DFT results

| compound | space group | system | method | remark | ΔE_sub [eV] |
|---|---|---|---|---|---|
| Al₆Cu₃Co | P3m1 | zinc atom occupying an aluminum lattice site (site 6 of 6), 1 out of 18 | GGA-PBEsol | - | 0.08 |
| GaMn₃Hf₂ | P6₃/mmc | lead atom occupying a gallium lattice site, 1 out of 6 | PET-MAD-S 1.6 (machine-learned potential) | - | 2.15 |
| In₂Sc₂Y₃N₇ | R3m | lanthanum atom occupying an yttrium lattice site (site 1 of 3), 1 out of 9 | DFT-LDA | doubtful: it includes the strain energy of another functional's geometry | 1.85 |
| AuPtRhTi | I-4m2 | gallium atom occupying a gold lattice site, 1 out of 8 | MACE-MPA-0 (machine-learned potential) | - | -1.29 |
| AlPdZr₂ | P4/mmm | hafnium atom occupying a zirconium lattice site, 1 out of 16 | PET-MAD-S 1.6 (machine-learned potential) | doubtful: it relaxed to a cell whose proportions differ from the given one's by over 8% | 0.14 |
| zinc-blende beryllium sulfide | F-43m | carbon atom occupying a beryllium lattice site, 1 out of 27 | GGA-PBEsol | - | 6.99 |
| Hf3Ta2NbC6 | P3m1 | Sc substituting for Ta (site 1 of 2), 1 in 6 | r2SCAN+SOC | - | -0.68 |
| Al₆NiCo | P-6m2 | platinum atom occupying a nickel lattice site, 1 out of 4 | vdW-DF | doubtful: it includes the strain energy of another functional's geometry | -0.73 |
| AgNCO | P21/m | P substituting for O, 1 in 8 | r2SCAN+D3(BJ) | - | 1.52 |
| Ge₂Sb₄SeTe₇ | Pm | bromine atom occupying a tellurium lattice site (site 2 of 7), 1 out of 14 | mBEEF | doubtful: it includes the strain energy of another functional's geometry | 0.04 |
| magnesium orthosilicate | Cmc2₁ | chromium atom occupying a magnesium lattice site (4-fold site), 1 out of 12 | r2SCAN+rVV10 | doubtful: it includes the strain energy of another functional's geometry | 2.69 |
| Ti2In5 | P4/mbm | Mn substituting for Ti, 1 in 8 | r²SCAN | doubtful: the cells may be in different spin or electronic states, so their differences needn't come from the stated change | 0.51 |
| V₂Mo₂S₅Te₃ | P3m1 | iodine atom occupying a tellurium lattice site (site 1 of 3), 1 out of 9 | HSE | doubtful: it includes the strain energy of another functional's geometry | 0.80 |
| Zn₆Cd₂S₅Te₃ | P3m1 | copper atom occupying a zinc lattice site (site 5 of 6), 1 out of 18 | r2SCAN+D3(BJ)-ATM | doubtful: it includes the strain energy of another functional's geometry | 0.94 |
| Ga5AlN2As4 | Cm | C substituting for N (site 1 of 2), 1 in 6 | N12 | doubtful: it includes the strain energy of another functional's geometry | 1.49 |
| InAuTe₂ | P2₁ | arsenic atom occupying a tellurium lattice site (4-fold site), 1 out of 16 | HSE | doubtful: it includes the strain energy of another functional's geometry | 1.00 |
| Cu₆TiGeSe₈ | I-4m2 | tellurium atom occupying a selenium lattice site (next to 3 Cu and 1 Ti), 1 out of 16 | DFT-LDA | doubtful: it includes the strain energy of another functional's geometry | 0.65 |
| La3TiSb5 | P63/mcm | Mg substituting for Ti, 1 in 4 | SevenNet-l3i5 (machine-learned potential) | - | 0.99 |
| GaIn₄P₂Sb₃ | P1 | zinc atom occupying an indium lattice site (site 1 of 4), 1 out of 16 | r²SCAN | doubtful | 0.38 |
| strontium disilicide | R-3m | barium atom occupying a strontium lattice site, 1 out of 8 | OFR2 | doubtful: it includes the strain energy of another functional's geometry | 0.14 |
| Zn₂Pd₉W | P4/mmm | indium atom occupying a palladium lattice site (site 2 of 4), 1 out of 36 | PET-OMat-S (machine-learned potential) | - | -1.15 |
| WLuO₄Cl | P-1 | fluorine atom occupying a chlorine lattice site, 1 out of 4 | HSE | doubtful: it includes the strain energy of another functional's geometry | -2.18 |
| In₂AuNi₂ | P3m1 | platinum atom occupying a gold lattice site (6-fold site), 1 out of 6 | r2SCAN+SOC | - | -0.11 |
| ε-FeSi-type nickel monosilicide | - | titanium atom occupying a silicon lattice site, 1 out of 16 | r²SCAN | - | -0.93 |